cubic Ni4CrY in F-43m, no. 216 | DFT (r2SCAN) | magnetic moment: 0.96 μB/atom